crystal	space group	system	theory	result
Cu-Al compound Cu6Al5	C2/c, no. 15	+3% biaxial strain in the (001) plane, other dimensions held	PBEsol	DOS within ~0.4 eV of E_F 0.351 states/eV per atom; mean in-plane stress σ_∥ (positive = tensile) 6.544 GPa
titanium hafnium molybdenum carbide (Ti2HfMoC4)	C2/m, no. 12	-1.2% uniaxial strain along [010]	r²SCAN	DOS within ~0.2 eV of E_F 0.321 states/eV per atom; energy difference ΔE with respect to the unstrained lattice 2.442 meV per atom; uniaxial stress (tension positive) -5.892 GPa